DFT results

We ran PBE on InPt$_{2}$Sc$_{2}$ (P4/mbm) and found that its volume per atom is 19 A^3/atom.

When Th2I5BrCl2 (P1, #1) is calculated with HSE06, the calculated smallest valence-to-conduction band separation at the same k-point is 2.98 eV.

We ran r²SCAN on B$_{4}$NScY$_{2}$ (P6$_{3}$/mmc) and found that its shear modulus μ is 157 GPa and its Young's modulus is 363 GPa.

When Ca$_{2}$O$_{6}$ReV (P2$_{1}$/c) is calculated with r²SCAN, the E$_{form}$ is -2.7 eV per atom.

When β-tricalcium dinitride (gap: G0W0, wavelength: 589, thickness: 500) is calculated with G0W0@r2SCAN, the calculated target G0W0 bandgap for the scissors-shifted spectrum is 1.86 eV. As measured, Ca3N2 (α, anti-bixbyite, Ia-3) has a band gap of 1.55 eV.

We ran BEEF-vdW on AgCrSe2 (P63mc) and found that its E$_{form}$ is -0.4 eV per atom.

We ran r2SCAN+U on O$_{4}$VYb$_{2}$ (I4$_{1}$/acd) (remark: the magnetic order is undecided) and found that its net magnetization is 0.0 μB per atom.

We ran r²SCAN on Li$_{2}$MnO$_{6}$Re (R3) and found that its E$_{form}$ is -2.0 eV per atom.

We ran r²SCAN on ThPtGe (P63/mmc) and found that its mass per unit volume is 12.65 g/cc, its atomization energy per atom is 6.36 eV per atom and its total DOS at the Fermi energy is 0.42 per eV per atom.

When CaPd3O4 (Pm-3n) is calculated with r²SCAN, the mass per unit volume is 7.35 g/cc, the ΔE vs. competing phases is -104 meV atom⁻¹, the atomization energy per atom is 4.57 eV per atom and the total DOS at the Fermi energy is 0.13 per eV per atom.

We ran r²SCAN on YNiGa3Ge (I4mm) and found that its bulk modulus is 93 GPa.

We ran r²SCAN on YGe2 (I41/amd) and found that its calculated band-gap energy is 0.0 eV. When it is measured, the band gap is 0 eV (Cc (tetragonal), a metal, no gap).